| compound | symmetry | theory | compression modulus [GPa] |
|---|---|---|---|
| NiRhAl2 | Pmma | r²SCAN | 194 |